Simulation summary

| compound | space group | method | ΔH$_{f}$ [eV atom⁻¹] |
|---|---|---|---|
| UGeTe | I4/mmm | DFT (PBEsol) | -0.4 |